Calculated properties

Sr2TiFeO6 (Fm-3m, no. 225), ε_[110] = +3%, uniaxial / DFT-r2SCAN / density: 5.291 g/cm^3 / nearest-neighbor distance averaged over all atoms: 2.078 Å / minimum first-shell coordination distance d_min of O: 1.853 Å / longest O bond length in the first coordination shell: 1.976 Å / average strain perpendicular to the loading direction: 0.308 %